First-principles data

gas-phase abstraction Ta((CH3)3CN)(N(CH3)2)3 + CH3 → Ta(CH3C(CH2)(CH3)N)(N(CH3)2)3 + CH4 by r2SCAN-D4//ωB97X-D3(BJ) (remark: the same calculation in ωB97M-V missed its lab check on transition metals' reaction enthalpies) → enthalpy of reaction at 298 K -12.2 kJ mol⁻¹
clean beta-phase Si3N4(0001) substrate after Mo(CO)6 adsorption, adsorbed without dissociation, 0.67/nm² by RPA@PBEsol//r2SCAN+rVV10 (remark: not checked against measurements; the surface is metastable, as it has a lower form; at best metastable, as a reacted form is lower in r2SCAN+rVV10) → adsorption energy E_ads (negative = exothermic) -4.77 eV
cubic Y2O3 in Ia-3, Ge on Y's site next to N on O's site, in its lowest form at each charge by HSE (remark: not checked against measurements) → hydrostatic strain-induced shift in formation energy for charge state q = 0 at ΔV/V = -1.5% -132 meV, hydrostatic strain-induced shift in formation energy for charge state q = 0 at ΔV/V = +1.5% 122 meV, formation energy shift for q = 0 under -2% in-plane biaxial strain on (001), energetically preferred orientation -240 meV, formation energy shift for q = 0 under +2% in-plane biaxial strain on (001), energetically preferred orientation 76 meV, ΔE_form (-1% strain, uniaxial stress ∥ [110], q = 0, most stable orientation) -50 meV, ΔE_form (+1% strain, uniaxial stress ∥ [110], q = 0, most stable orientation) -8 meV
amorphous In-Zn oxide (In:Zn = 2:1), O atom (of a hydroxyl; neighbours In at 2.14 Å (which has 5 O), In at 2.24 Å (6 O); H at 0.992 Å; 0.99 Å from the defect) at two interstitial H from a split H2 (charge 0; as one H on metal and a hydroxyl; the metals nearest to either H are Zn at 1.6 Å, Zn at 1.7 Å, In at 2.6 Å, Zn at 2.6 Å and In at 2.6 Å) by LAK on r2SCAN geometries (remark: such values missed their lab check; a learned potential made the glass; the sign means little, as η is near 1) → C_Q (e²qQ/h) of ¹⁷O 4.94 MHz, electric field gradient asymmetry parameter 0.90
dissociation of adsorbed SiHI2 into adsorbed SiI2 and H on Mo/Si-terminated tetragonal MoSi2(110) by rev-vdW-DF2 → Si–H distance in the transition state, breaking bond 2.07 Å, modulus of the imaginary harmonic frequency of the transition structure on a rigid slab 858 1/cm, net charge on the adsorbate at the saddle point (Bader partitioning) -0.81 e, E_ZPE(TS) − E_ZPE(IS) -0.07 eV
bare GaN(10-10) following hydrogen adsorption, 4.1 × 10¹⁴ cm⁻² H added, removal of one surface atom as NH3(g), 0.99 nm^2 surface supercell by HSE06//r2SCAN+rVV10 (remark: not checked against measurements; an upper bound) → ΔE_rem (minimum over sites found, any ligands supplied by the surface) 3.73 eV
wurtzite aluminum nitride, Li_Al-O_N complex, net charge +1, S = 1 spin state, roughly Cs-symmetric by HSE → integrated spin density summed over all Al sites 0.01 electrons, integrated spin density summed over all Li sites 0.08 electrons, integrated spin density summed over all N sites 1.91 electrons, integrated spin density summed over all O sites 0.00 electrons
a-In-Ga-O (cation ratio In:Ga = 1:1), O atom (bonded to 2 In and 1 Ga; 2.69 Å from the defect) (the higher in coupling of 2 such) at an O vacancy holding two H (charge 0; as two H on metals; the missing O was bonded to 3 In and 1 Ga; nearest metals In at 1.9 Å, In at 2.1 Å, Ga at 2.4 Å, In at 2.5 Å and In at 3.9 Å) by r²SCAN (remark: such values missed their lab check; a learned potential made the glass) → C_Q (e²qQ/h) of ¹⁷O 4.45 MHz, electric field gradient asymmetry parameter 0.87
bare hexagonal La2O3(0001), Cl atom (bonded to 3 La of the surface) of reacted SiMe3Cl (split into C3H9Si (on O) and Cl (on La)), coverage 0.83 per nm² by PBEsol ΔSCF on r2SCAN+rVV10 geometries (remark: not checked against measurements; other products may be lower; a little less sure, as it converged slowly) → Cl 2p3/2 binding energy shift relative to Cl bonded to Si in gas-phase trimethylchlorosilane -2.89 eV
amorphous SiBCN (hydrogen content 8 at.%, cell composition Si28B24N54C8H10), reaction Si-N + CH3OH → Si-OCH3 + H-N of one molecule with one Si-N bond, scission of a representative 1.79 Å bond, with 4 N around the attacked silicon and 3 Si around the leaving nitrogen, whose other bonds lie 114° and 132° from it by transition-state theory on r2SCAN+rVV10 (remark: not checked against measurements; the glass is a bond-switching model; other bonds change too; this glass's gap and easiest reactions may be those of defects; may be several orders of magnitude too high; the attacked bond doesn't fully break; no tunnelling or back reaction) → log10 of the first-order rate constant in s⁻¹ at 25 °C for a molecule adjacent to the bond -46.7, log10 of the number of reactions per bond per second at 25 °C when equilibrated with the gas at 1 bar -46.7
solid Fe(C7H3N2)(C5H5) (C7H3N2 has SMILES N#CC1=CC=CC1=C=[N-]), molecular crystal in the P21/m structure, primitive cell of 2 formula units by rev-vdW-DF2 (remark: this method missed its lab check on differences between like compounds; probably too high, as the crystal has no thermal expansion or disorder) → sublimation entropy ΔS_sub at 298 K and 1 bar 210 J/(mol K)
cubic SrTiO3 (Pm-3m) with Sb/(Sb+Ti) = 3.7% (6.2×10²⁰ cm⁻³), neutral dopants on a regular lattice, r2SCAN cell of the dopant-free crystal, SOC off by r²SCAN (remark: not checked against measurements; forms that distort the whole host were lower) → number of conduction-band electrons per donor 1
rock-salt magnesia, H_i, total spin moment of 1 μB in the 0 charge state and 0 μB in the -1 charge state by HSE (remark: one charge is never the lowest (negative U)) → ΔQ (0/-1) 1.80 amu^½ Å, peak atomic displacement for the 0/-1 charge-state pair 0.16 Å
reaction 5 TiCpCl3(g) + 27 SiHCl3(g) → Ti5Si3(s) + 24 SiCl4(g) + 5 CpH(g) + 11 H2(g) by ωB97M-V with measured sublimation enthalpies and rev-vdW-DF2's formation energy of the solid (remark: this method missed its lab check) → ΔH_298K for the reaction 1.95 eV
alpha-quartz silicon dioxide, Zr_Si-Cu_i complex, charge +2, spin 1/2, about C1 symmetry, nucleus: Zr with 4 O at 1.88 to 2.06 Å, part of the defect, 3.0 Å from the atom with the most spin by PBEsol on HSE06 geometries (remark: hardly checked against measurements for such a metal; the isotropic part lacks core polarization) → anisotropic component (A∥ − A_iso)/2 of the ⁹¹Zr hyperfine tensor -0.73 MHz
solution-phase equilibrium [Te(C3H2O4)(OH)5]⁻ ⇄ [TeO(C3H2O4)(OH)4]²⁻ + H⁺ (solvent: water), ligand, in any protonation state: malonate by ωB97M-V/SMD//B3LYP-D4 with 12 explicit outer waters plus a DLPNO-CCSD(T) correction found without them (remark: the same calculation in ωB97M-V/SMD missed its lab check; the method's mean absolute error on like measurements is 1.9 log units) → pKa value at 25 °C 6.2
reaction Rh(Me-amd)(CO)2* → Rh(CO)2* + Me-amd* on Rh(111) precovered with 10.2 Si per nm², 1.57 nm² cell, Me-amd: N,N'-dimethylacetamidinate by rev-vdW-DF2 (remark: this method missed its lab check on clean surfaces' barriers; the surface itself rearranges) → barrier height from the adsorbed reactant to the transition state 0.09 eV, transition-state energy relative to the gas-phase reactant -3.37 eV
C2H4(ads) on HfSi(210) (Si-term., b < c < a) by r2SCAN+rVV10//rev-vdW-DF2 (remark: the same calculation in rev-vdW-DF2 missed its lab check) → E_ads (negative if bound) -0.89 eV, E_form using CH4 gas and H2 gas as references 1.73 eV
clean Mo(110) surface, C atom (in C5H5; bonded to H and 2 C, and to Mo of the surface) of the adsorbed product of the step CoCp2 → Co(C5H5)* + C5H5*, surface coverage 0.89 nm⁻² by r2SCAN on r2SCAN+rVV10 geometries (remark: the product may have lower forms) → Q_Bader of C (ground state) -0.19 e, atoms-in-molecules (AIM) charge on C with the core vacancy present and its charge counted -1.27 e, gain in QTAIM electron population of the adsorbate due to the core hole (exaggerates the charge transfer) 0.88
OH-terminated anatase TiO2(001) with 4.7 terminal OH groups per nm², reaction OH* + AcOH → OAc* + H2O (surface group's replacement), periodic surface cell, 1.28 nm² by rev-vdW-DF2//r2SCAN+rVV10 (remark: not checked against measurements; a higher saddle may lie on the way; the saddle covers only a later part of the step) → energy barrier measured from the adsorbed state 0.42 eV, relative energy of the transition state (zero = separated reactants) -0.46 eV, max(Ej − Ei) over all states i and later states j of the reaction path, including the desorbed state 0.92 eV
CH3O adsorbed on Ir(111) precovered with 2.9 PF3 per nm², 1.03 nm² cell by rev-vdW-DF2 → smallest bond length between O of the adsorbate and Ir of the surface 2.15 Å, longest C-H bond length in the adsorbate 1.11 Å, C-O bond length of the adsorbed species 1.44 Å
amorphous In-Ga-Zn oxide (In:Ga:Zn = 3:1:2), O atom (bonded to 3 In and 1 Ga; 3.06 Å from the defect) at an O vacancy holding one H (charge -1; as H on metal; the missing O was bonded to 1 In and 2 Zn; nearest metals Zn at 1.8 Å, Zn at 2.0 Å, In at 2.1 Å, In at 3.3 Å and Ga at 3.4 Å) by r²SCAN (remark: such values missed their lab check; a learned potential made the glass; it may ionize in a larger cell; metals trap two of the electrons, and in HSE06 such forms are almost never as stable as charge +1) → C_Q (e²qQ/h) of ¹⁷O 2.95 MHz, electric field gradient asymmetry parameter 0.50
one Br atom on free-standing graphene with a six-atom hole (one ring) whose 6 rim atoms each carry one H by HSE06-D3(BJ) on r2SCAN+rVV10 geometries (remark: r2SCAN+rVV10 missed the one such barrier measured; the atom probably desorbs more easily than it passes; partly strain, at r2SCAN+rVV10's lattice constant) → activation energy for crossing the sheet from the site where it lands 2.50 eV
gaseous AlMeI2, name: diiodo(methyl)aluminium by binary-encounter-Bethe (BEB) theory on G0W0 levels//ωB97X-D3(BJ) (remark: not checked against measurements) → electron energy at the ionization cross section maximum 56 eV